Calculated properties

Within r2SCAN, HgK4Sb2 [R-3m] is found to have an ion-clamped dielectric constant of 4.93.
Within r²SCAN's bands fitted to HSE06's (with spin-orbit coupling), Be4ZnSe5 [R3m] (temperature: 300, bands: hse06, carriers: holes, doping: 19) is found to have a HSE06+SOC band gap of the bands used of 2.90 eV.